Calculated properties

Compound  Space group  System  Theory  Remark  Result
LiLuTe2  P-3m1  (11-20) surface, 6.3 Å film  DFT-PBEsol  -  ionization potential (IP) 5.06 eV
PdIrY$_{2}$C  P4/mmm  -  DFT-PBEsol  -  density of states within about 0.4 eV of the Fermi energy 0.422 states/eV per atom
Hg$_{3}$Cd$_{3}$SeTe$_{5}$  P3m1  substitutional zinc impurity at the mercury site (next to 1 Se and 3 Te), 11.1% Zn-doped  HSE12s  -  theoretical maximum bandgap in the neighbourhood of the Fermi energy 0.460 eV; theoretical occupied-unoccupied gap 0.460 eV
Zr6MoRh  I4/mmm  (100) surface, 7.0 Å film  DFT-r2SCAN  -  density of states within about 0.2 eV of the Fermi energy 0.840 states/eV per atom
Ga$_{8}$Zn$_{4}$Mn  Immm  -  MACE-MPA-0 (machine-learned potential)  -  B$_{0}$ 50 GPa
SrCuBi  P4/nmm  -  DFT-HSE06  doubtful: it includes the strain energy of another functional's geometry  formation energy from the elements -0.63 eV atom⁻¹
CuCoCaGe$_{2}$  I$\bar{4}$m2  neutral germanium antisite on the cobalt site, calculated in a cell of 25 atoms  DFT-PBEsol  -  average outward displacement of the defect's nearest neighbors 0.194 Å; maximum atomic displacement in the host lattice 0.197 Å
cubic VCsF$_{3}$  -  neutral vacant vanadium site, calculated in a cell of 40 atoms  DFT-r2SCAN  -  average outward displacement of the defect's nearest neighbors 0.241 Å; maximum atomic displacement in the host lattice 0.241 Å
ZrTi$_{2}$HfO  P4/mmm  -  TM  doubtful: it includes the strain energy of another functional's geometry  energy relative to the composition-weighted average of Hf$_{3}$ZrO and Ti$_{3}$ZrO in their Pm$\bar{3}$m forms 11.00 meV atom⁻¹
ScAgTe2  P-421m  (001) surface, 18.2 Å film  DFT (LDA)  -  CBM depth below vacuum 4.57 eV
VTa$_{2}$N$_{3}$  R32  -  DFT-HSE06  -  cell volume per atom 10.0 Å^3/atom
Ca2PdH4  I4/mmm  -  rev-vdW-DF2  -  hole effective mass m$_{h}$* harmonically averaged over directions 0.870 m_0
CuZn$_{7}$Au$_{3}$  Cm  -  PET-OMat-S (machine-learned potential)  -  shear sound speed (polycrystalline) 1.438 km s⁻¹; Θ$_{D}$ (elastic) 195.4 K
Sn$_{3}$HfO$_{8}$  P2  neutral vacant oxygen site (site 1 of 4), 24-atom cell, μ$_{i}$ = μ$_{i}$(pure element)  DFT-HSE06  doubtful: it includes the strain energy of another functional's geometry  energy of formation 4.39 eV
BaSe2O5  C2/c  sheet, 1 layer  DFT (LDA)  -  ionization potential (IP) 6.57 eV
ordered In$_{1.5}$Ga$_{0.5}$Al$_{2}$NP$_{3}$  Cm  -  DFT-PBEsol  -  cell volume per atom 19.8 Å^3/atom
Hf2ZrVSe8  P2/m  Nb substituting for Hf (site 1 of 2), 1 in 4  r²SCAN+D3(BJ)  -  density of states within about 0.4 eV of the Fermi energy 0.208 states/eV per atom; spin polarisation near the Fermi level 72.31 %; total spin magnetic moment of the cell 3.003 Bohr magnetons; highest spin moment of any atom 1.741 Bohr magnetons
Ni$_{4}$CuCo$_{3}$  P2/m  -  EAM (force field)  -  shear sound speed (polycrystalline) 2.905 km s⁻¹; Θ$_{D}$ (elastic) 433.7 K
Sn$_{3}$PdBa$_{3}$  P$\bar{1}$  neutral vacant palladium site, calculated in a cell of 28 atoms  optB88-vdW  -  density of states within about 0.4 eV of the Fermi energy 0.600 states/eV per atom
TaHf$_{2}$S$_{2}$Se$_{4}$  P3m1  neutral selenium antisite on the sulfur site (next to 3 Ta), calculated in a cell of 36 atoms  HSE06+D3(BJ)  -  density of states within about 0.4 eV of the Fermi energy 0.217 states/eV per atom
Hf$_{3}$BSe$_{3}$  P2$_{1}$/m  neutral vacant boron site, 28-atom cell, μ$_{i}$ = μ$_{i}$(pure element)  DFT-PBEsol  -  energy of formation 2.62 eV
MoSi2  Pnma  Re substituting for Mo, 12.5% Re  DFT-HSE06  -  density of states within about 0.4 eV of the Fermi energy 0.092 states/eV per atom
Heusler SnPd$_{2}$Hf  Fm$\bar{3}$m  -  BEEF-vdW  -  cell volume per atom 18.2 Å^3/atom
La3Y2Au3  -  (001) film, about 11 Å thick (on the ordered crystal's own axes), with Sc for the outermost Y  DFT (LDA)  -  theoretical E$_{gap}$ 0.00 eV